First-principles data

According to PBE, the (10-11) face of boron subarsenide (B6As) (9.7 Å slab) (remark: doubtful: it includes the strain energy of another functional's geometry) has a surface energy of 2.56 J/m².
At the PBE+D4 level, rhombohedral B2AsSb(11-20) in R3m, #160 (5.3 Å slab) shows a surface energy of 1.54 J/m².
According to PBE, hexagonal TaNbN2(11-20) in P-6m2, #187 (7.4 Å slab) (remark: doubtful: it includes the strain energy of another functional's geometry) has a surface energy of 2.83 J/m².
At the revPBE+D3(BJ) level, rhombohedral ZnSiN2(11-20) in R-3m, #166 (7.1 Å slab) (remark: doubtful: it includes the strain energy of another functional's geometry) shows a surface energy of 3.30 J/m².
At the PET-OMat-S (machine-learned potential) level, orthorhombic HfZrNbN3(010) in Imm2, #44 (6.7 Å slab) shows a surface energy of 1.11 J/m².
At the AM05 level, trigonal PbCdSnTe3(11-20) in P3m1, #156 (4.4 Å slab) (remark: doubtful: it includes the strain energy of another functional's geometry) shows a surface energy of 0.17 J/m².
According to PBEsol, L10 NiPt(110) (15.4 Å slab) (remark: doubtful: it includes the strain energy of another functional's geometry) has a surface energy of 2.44 J/m².
According to LDA, Al(001) (10.0 Å slab) has a surface energy of 1.14 J/m². As measured, Al (Fm-3m) has a mean surface energy of 1.08 J/m² (polycrystal).